DFT results

Crystal; Symmetry; Case; Functional; Remark; Result
orthorhombic PdSiTi; Pnma, orthorhombic; -; PET-OMAD-S (machine-learned potential); -; atomic volume 14.5 Å3/atom
(100) tetragonal AlMg2Rh2 surface; P4/mbm, tetragonal; 6.3 Å film; DFT-HSE06; doubtful: it includes the strain energy of another functional's geometry; γ_surf 1.91 J m⁻²
orthorhombic Ag2Al4Cu; Imm2, orthorhombic; neutral Al vacancy (V_Al) (next to 5 Ag, 3 Al and 4 Cu), 35-atom cell, from the pure elements; DFT-HSE06; doubtful: it includes the strain energy of another functional's geometry; E_f 0.68 eV
FeNi3S4; P-43m; neutral Fe vacancy, 32-atom cell; PBEsol+DMFT; -; "largest long-lived d-shell local moment in the paramagnetic state 0.816 μB; max. d-shell μ_inst 1.983 μB"
(100) tetragonal Ag5MgSr surface; I-4m2, tetragonal; 7.2 Å film; HISS; -; calculated band gap Eg 0.00 eV
tetragonal In3Sc12Zr; P4/mmm, tetragonal; substitutional Ga impurity at the In site (Ga_In) (site 2 of 2), 1 in 6; r2SCAN+D3(BJ)-ATM; doubtful: it includes the strain energy of another functional's geometry; substitution energy 0.14 eV
rhombohedral I6In2Zr; R-3, rhombohedral; -; rVV10; -; calculated band gap Eg 1.33 eV
tetragonal F6K3Zn; I4/m, tetragonal; neutral F self-interstitial (F_i), 30-atom cell; HISS; -; density of states within about 0.4 eV of the Fermi energy 0.336 states/eV per atom
In4P3As; -; (11-20) film, about 10 Å thick ({110} on the underlying cubic axes), with Sb for the outermost As; DFT-HSE06; -; calculated lowest direct bandgap 1.723 eV
(010) monoclinic S3Sc6Se2 surface; C2/m, monoclinic; 5.5 Å film; PET-MAD-S 1.6 (machine-learned potential); -; γ_surf 1.13 J m⁻²
tetragonal Ca2Pb2S3Te; I4/mmm, tetragonal; -; DFT-HSE06; -; electron effective mass m* 0.18 mₑ
rhombohedral B3CGa4V8; R3m, rhombohedral; -; DFT (LDA); doubtful: it includes the strain energy of another functional's geometry; enthalpy of formation -0.41 eV/atom